NaLiCeF6 (P-31c, No. 163) by r2SCAN → Li–F nearest-neighbor distance 2.04 Å, Ce–F nearest-neighbor distance 2.17 Å, Na–F nearest-neighbor distance 2.31 Å